Simulation summary

At the DFT-HSE06 level, a neutral vacancy on the N sublattice (V(N)) (site 1 of 3) in In2Al2N3P [Pm, monoclinic] (32-atom simulation cell, with respect to the elemental phases) (remark: doubtful: it includes the strain energy of another functional's geometry) shows a defect formation enthalpy ΔH_f of 1.23 eV. At the SevenNet-l3i5 (machine-learned potential) level, a neutral As-on-Ni antisite defect (As(Ni)) (4-fold site) in Y2IrNi3As4 [P-4m2, tetragonal] (30-atom simulation cell, with respect to the elemental phases) shows a defect formation enthalpy ΔH_f of 1.80 eV. According to DFT-PBEsol, the neutral S self-interstitial (S(i)) in Pb4SnS4Se [Cm, monoclinic] (30-atom simulation cell, with respect to the elemental phases) has a defect formation enthalpy ΔH_f of 1.43 eV. At the r2SCAN+D3(BJ)-ATM level, a neutral vacancy on the Mg sublattice (V(Mg)) (site 1 of 3) in Mg5Ag6Al [C2/m, monoclinic] (24-atom simulation cell, with respect to the elemental phases) shows a defect formation enthalpy ΔH_f of 1.38 eV. At the PBEsol+D3(BJ) level, a neutral Al-on-In antisite defect (Al(In)) in In2Al2P3As [Fmm2, orthorhombic] (32-atom simulation cell, with respect to the elemental phases) (remark: doubtful: it includes the strain energy of another functional's geometry) shows a defect formation enthalpy ΔH_f of -0.49 eV. According to DFT-PBEsol, a neutral Nb-on-Pd antisite defect (Nb(Pd)) in TaNb6Pd [I4/mmm, tetragonal] (32-atom simulation cell, with respect to the elemental phases) has a defect formation enthalpy ΔH_f of 0.21 eV. At the DFT (LDA) level, a neutral vacancy on the Cu sublattice (V(Cu)) (next to 10 Cu and 2 Rh) in RhCu5 [R32, rhombohedral] (24-site supercell, μ_Cu at the Cu-rich limit) (remark: doubtful: it includes the strain energy of another functional's geometry) shows a defect formation enthalpy ΔH_f of 1.73 eV. According to N12, a neutral Ta-on-Co antisite defect (Ta(Co)) (site 1 of 2) in TaCo6Al [P-6m2, hexagonal] (24-atom simulation cell, with respect to the elemental phases) (remark: doubtful: it includes the strain energy of another functional's geometry) has a defect formation enthalpy ΔH_f of 0.09 eV. At the r2SCAN+SOC level, a neutral interstitial H atom (H(i)) in Ta3Ti2VC6 [P-1, triclinic] (24-atom simulation cell, with respect to the elemental phases) (remark: doubtful: it includes the strain energy of another functional's geometry) shows a defect formation enthalpy ΔH_f of 1.31 eV. At the PET-OMat-S (machine-learned potential) level, a neutral Ta-on-W antisite defect (Ta(W)) (next to 3 Se and 3 Te) in TaW3Se5Te3 [Pm, monoclinic] (24-atom simulation cell, with respect to the elemental phases) (remark: doubtful: it includes the strain energy of another functional's geometry) shows a defect formation enthalpy ΔH_f of -0.58 eV. According to DFT (LDA), a neutral vacancy on the Ag sublattice (V(Ag)) (site 1 of 2) in Y4Ag3Ga [R-3m, rhombohedral] (32-atom simulation cell, with respect to the elemental phases) (remark: doubtful: it includes the strain energy of another functional's geometry) has a defect formation enthalpy ΔH_f of 1.69 eV. According to r2SCAN+rVV10, a neutral Fe-on-Si antisite in Nb5Fe4Si4 [I4/m] (26-atom cell, from the pure elements) (remark: doubtful: the cells may be in different spin or electronic states, so their differences needn't come from the stated change) has a defect formation enthalpy ΔH_f of 1.38 eV. At the AM05 level, a neutral Se-on-Bi antisite defect (Se(Bi)) (site 1 of 2) in Pb7Bi4Se13 [P-1, triclinic] (48-atom simulation cell, with respect to the elemental phases) (remark: doubtful: it includes the strain energy of another functional's geometry) shows a defect formation enthalpy ΔH_f of 1.91 eV. According to PET-OMAD-S (machine-learned potential), a neutral C-on-As antisite defect (C(As)) in Ti4C2AsP [P-6m2, hexagonal] (32-atom simulation cell, with respect to the elemental phases) has a defect formation enthalpy ΔH_f of 2.86 eV. According to DFT-PBEsol, a neutral vacancy on the Br sublattice (V(Br)) in indium(I) bromide [Cmcm, orthorhombic] (24-site supercell, μ_Br at the Br-rich limit) has a defect formation enthalpy ΔH_f of 2.78 eV. According to r2SCAN+SOC, a neutral Ta-on-Ti antisite defect (Ta(Ti)) in Ti2TaB6 [P-31m, trigonal] (54-atom simulation cell, with respect to the elemental phases) (remark: doubtful: it includes the strain energy of another functional's geometry) has a defect formation enthalpy ΔH_f of 1.30 eV.